First-principles data

DFT (LDA) run on BaAl2Si2 (I4/mmm), (101) surface, 16.0 Å film finished: average DOS within approximately ±0.2 eV of the Fermi level = 0.285 states/eV per atom
DFT-HSE06 run on Mn-Fe-Ni compound Mn₂Fe₃Ni₂ (C2/m) (remark: not the ground state) finished: average DOS within approximately ±0.2 eV of the Fermi level = 0.273 states/eV per atom, spin polarization near the Fermi level = -25.58 %, highest spin moment of any atom = 3.563 μ_B
vdW-DF2 run on iridium boride Ir₂B₃ (P6₃/mmc), (10-10) face, 5.4 Å thick film finished: average DOS within approximately ±0.2 eV of the Fermi level = 0.173 states/eV per atom
WC run on Ru-Pt compound RuPt (P4/nmm), (110) face, 7.6 Å thick film finished: average DOS within approximately ±0.2 eV of the Fermi level = 1.191 states/eV per atom
DFT-PBEsol run on SrAuZn2Sn (I4mm) finished: average DOS within approximately ±0.2 eV of the Fermi level = 0.366 states/eV per atom
DFT (LDA) run on Ti-Mo-Al compound Ti₂Mo₆Al (C2/m) finished: average DOS within approximately ±0.2 eV of the Fermi level = 0.836 states/eV per atom
DFT-r2SCAN run on CoCu8 (I4/mmm), (001) surface, 5.3 Å film (remark: doubtful) finished: average DOS within approximately ±0.2 eV of the Fermi level = 0.455 states/eV per atom
vdW-DF-cx run on Ta4NbIr5 (P4/mmm), (101) surface, 11.3 Å film finished: average DOS within approximately ±0.2 eV of the Fermi level = 0.776 states/eV per atom